First-principles data

HSE06-D3(BJ)//r²SCAN+rVV10 run on SiO2(101) surface (α-cristobalite) bearing 4.9 OH/nm² as single silanols, reaction O-Si(OEt)3* + O3 → O-Si(OEt)2(OCHMe-OOOH)* (oxidant's insertion; following O-H* + Si(OEt)4 → O-Si(OEt)3* + EtOH; the grafted Si is bonded to one O of the surface), 1.63 nm² cell (remark: not checked against measurements) finished: ΔE_ads before reaction (negative if bound) = -0.24 eV, energy of the product relative to the separated reactants = -2.54 eV
RPBE//r²SCAN+rVV10 run on Ge(110), with one F on each top Ge atom, etch step (*Ge)(*GeF)2GeF + MeOH(g) → (*Ge)(*GeF)2Ge(OCH3) + HF(g) (MeOH replacing F), 1.36 nm² cell (remark: not checked against measurements) finished: adsorption energy of the reactant in the initial state, negative when bound = -0.12 eV, reaction energy from the separated reactants to the separated products = 0.22 eV, reaction energy before product desorption, relative to the separated reactants = 0.31 eV, product desorption energy = -0.09 eV
r²SCAN+rVV10 run on H-Si(110) surface with each top Si atom singly terminated, etch step Br2(g) → Br (on a further Si) + Br (on the site's own Si), with the surface's Si-Si parted, and Si-H formed (the first reaction of Br2 near the Si-H end group's bond of (*Si)(*SiH)2SiH), 1.25 nm² cell (remark: not checked against measurements) finished: energy of adsorption before reaction (negative = favourable) = -0.29 eV, E(product) − E(separated reactants) = -0.56 eV